Task: estimate the PBEsol result for Sc3RuIr2Pb3 in #189.
Answer: E_f -0.5 eV/atom

Q: What does rMS-RPBEl give for HgSnSTe in #11 (remark: doubtful: it includes the strain energy of another functional's geometry)?
A: The E_f is -0.1 eV/atom.

Q: What does MS-PBEl give for CsTaCl6 in #148?
A: The E_f is -1.6 eV/atom.
In the lab, CsTaCl6 (phase not stated) shows a formation enthalpy of -1410 kJ/mol, or -1.8267 eV/atom (single crystal, 298 K).

Q: What does vdW-DF-C09 give for W4Te3 in #166 (remark: doubtful: it includes the strain energy of another functional's geometry)?
A: The E_f is 0.7 eV/atom.

Q: What does PBEsol give for CsTlRuBr6 in #131?
A: The E_f is -0.9 eV/atom.

Q: What does PET-MAD-S 1.6 (machine-learned potential) give for PbSn2ZnSe4 in #99?
A: The E_f is -0.4 eV/atom.

Task: estimate the r²SCAN result for CsKMgPb in P21/m.
Answer: E_f -0.2 eV/atom

Task: estimate the SevenNet-0 (machine-learned potential) result for NiCo2Ga3 in #123 (remark: doubtful: it relaxed to a cell whose proportions differ from the given one's by over 8%).
Answer: E_f -0.3 eV/atom

Task: estimate the LDA result for WSnTe4 in #8 (remark: doubtful: it includes the strain energy of another functional's geometry).
Answer: E_f 0.1 eV/atom

Q: What does SOGGA give for MgV5O12 in C2 (remark: doubtful: it includes the strain energy of another functional's geometry)?
A: The E_f is -2.4 eV/atom.

Task: estimate the r²SCAN result for V6RhPd in Pm-3.
Answer: E_f -0.3 eV/atom

Task: estimate the r2SCAN+rVV10 result for Hf3SbN in #221.
Answer: E_f -0.8 eV/atom